[TeO(HO₂)(OH)₂]- (solvent: water), seesaw, singlet, ligand bound by 1 O, protonated at O; ligand, in any protonation state: peroxide by B3LYP-D4/C-PCM with 12 explicit outer waters => mean coordination bond length ⟨Te–O_lig⟩ 2.246 Å, average Te=O bond length 1.881 Å, average Te–OH bond length 2.033 Å, count of donated hydrogen bonds to outer-sphere water 2, number of hydrogen bonds accepted from outer-sphere water molecules 8